Computed values

With HSE06, we obtain for a (101) slab of tetragonal IrAuSn4 [#123] (3.8 Å thick film) an E_vac − EF of 4.30 eV.

With PBEsol, we obtain for a neutral missing Na atom (site 1 of 2) in monoclinic K2Na3AuO4 [#12] (30 atoms per supercell) a calculated largest spacing between adjacent energy levels near the Fermi level of 1.784 eV and a calculated electronic gap between occupied and empty levels of 0.000 eV.

With BEEF-vdW, we obtain for orthorhombic Ca2MgCu4Ga3 [#21] a D(E) averaged from about 0.4 eV below to about 0.4 eV above EF of 0.483 states/eV per atom.

With r2SCAN+rVV10, we obtain for rhombohedral Ti2Cr2C3N [#166] a formation energy of -0.69 eV per atom.

Calculations on Pb replacing In (6-fold site) in monoclinic MgCdIn4O8 [#12] (substitution level 1/8) with r2SCAN yield a lattice parameter along the a axis of 11.08 Å, a b of 6.497 Å, a lattice constant c of 6.405 Å, an average of the 6 shortest interatomic distances from the doping site of 2.261 Å and a ΔV/V (per-atom volumes) of 2.149 %.

With r2SCAN+rVV10, we obtain for Pt replacing Au in L12 AuCu3 [#221] (substitution level 1/8) (remark: doubtful) a substitution energy E_sub of -0.68 eV.

Calculations on a (001) slab of monoclinic TlPO3 [#14] (18.1 Å thick film) with HSE06 yield a calculated band gap of 5.18 eV.

Calculations on In replacing Al in monoclinic Sr3Al2Sn4 [#12] (substitution level 1/6) with r2SCAN yield a substitution energy E_sub of -0.09 eV.

Calculations on a neutral Zr-on-Pd antisite in tetragonal ZrPdIn5 [#123] (relative to the pure elements, supercell of 28 atoms) with PBEsol yield a formation enthalpy of 1.62 eV.

With HISS, we obtain for tetragonal Ta5Mo4Pt [#123] a D(E) averaged from about 0.2 eV below to about 0.2 eV above EF of 0.423 states/eV per atom.

With PBEsol, we obtain for orthorhombic Sc2InAl2N5 [#44] a CBM effective mass of 0.41 mₑ.

With HSE06, we obtain for the (100) surface of stannite Ag2CdGeSe4 [I-42m] (5.9 Å film) a calculated band gap of 1.91 eV.